Simulation summary

rev-vdW-DF2 gives orthorhombic Cl3F [Cmc2_1, No. 36] (remark: doubtful) a mean electron mass of 1.06 electron masses.
PET-MAD-S 1.6 (machine-learned potential) predicts that trigonal Cs3RbK2P2 [P3m1, No. 156] has a bulk modulus of 14 GPa.
PBEsol gives Co2Ga3 [P-3m1] (-1% uniaxial strain along [0001]) a density of states within about 0.2 eV of the Fermi level of 0.832 states/eV per atom, an energy relative to the unstrained cell of 1.339 meV/atom and a uniaxial stress, positive in tension of -3.111 GPa.
PBEsol predicts that Cu2In2S3Te [C2] (at 4 GPa) has a calculated smallest direct gap of 0.150 eV.